Simulation summary

| crystal | symmetry | functional | formation energy [eV per atom] |
|---|---|---|---|
| NiFe2F6 | Cmmm | r2SCAN+U | -2.46 |